Computed values

orthorhombic MgCd2Zn2S5 (space group Imm2) by PBEsol => cell volume per atom 22.0 Å³/atom
beta-MnO2 (space group P42/mnm), neutral vacancy on the O sublattice, calculated in a cell of 24 atoms by PBEsol+DMFT => max. long-lived d moment (PM state) 3.668 μ_B, largest instantaneous d-shell moment m_inst 3.794 μ_B
PrCo2B2 (space group I4/mmm) by PBEsol+DMFT => max. long-lived d moment (PM state) 0.053 μ_B, largest instantaneous d-shell moment m_inst 1.412 μ_B, QP mass enhancement 1.152
CsCl-type FeSi by LDA => N(E) within ~0.4 eV of EF 0.485 states/eV per atom
cubic IrSn2 (space group Fm-3m), Pt dopant on an Ir site, 1 of 8 replaced by mBEEF (remark: doubtful: it includes the strain energy of another functional's geometry) => substitution energy -0.84 eV
rhombohedral GaAl4AsSb4 (space group R3m), (11-20) facet, 6.4 Å thin film by r2SCAN => calculated min. direct gap 0.467 eV
tetragonal Sc3Se (space group I-4), (100) facet, 11.0 Å thin film by r2SCAN => specific surface energy 1.12 J/m2
Cu3Au-type VPt3 by PBEsol+DMFT => max. long-lived d moment (PM state) 1.345 μ_B, largest instantaneous d-shell moment m_inst 2.215 μ_B
orthorhombic Pd3Te2 (space group Cmcm), Pt dopant on a Pd site (9-fold site), 8.33% Pt substitution by HSE06 => N(E) within ~0.4 eV of EF 0.406 states/eV per atom
Ba4Na4SeS3F4 (space group I4mm) by PBEsol => formation energy referenced to the P4/nmm phases of BaNaSeF and BaNaSF 2.301 meV per atom, reciprocal of the direction-averaged inverse hole effective mass 1.053 mₑ
hexagonal MgCN2 (space group P63/mmc), (11-20) facet, 4.9 Å thin film by HSE06 => calculated electronic band gap 3.91 eV
monoclinic Hf2Fe7 (space group C2/m), neutral vacancy on the Hf sublattice, calculated in a cell of 36 atoms by r2SCAN => N(E) within ~0.4 eV of EF 0.653 states/eV per atom, spin polarisation in the vicinity of the Fermi level -33.42 %, net spin magnetic moment per cell 63.15 μ_B, largest local spin magnetic moment μ_spin 2.805 μ_B
cubic NaBa4B3N6 (space group Im-3m), O dopant on a N site, 1 of 12 replaced by r2SCAN => substitution energy -1.37 eV
CaAuGa (space group C2/m), (001) surface, 10.7 Å film by PBEsol => vacuum work function 3.00 eV
zinc-blende GaP, B dopant on a Ga site, 1 of 27 replaced by HSE06 => calculated max. energy gap near EF 2.257 eV, calculated HOMO-LUMO energy gap ΔEHL 2.257 eV [experimental value: undoped GaP (zinc blende, F-43m): band gap = 2.26 eV (indirect)]
RuNi4 (space group I4/m), neutral C interstitial, 30-atom cell, Ru-rich by PBEsol => energy of formation 0.70 eV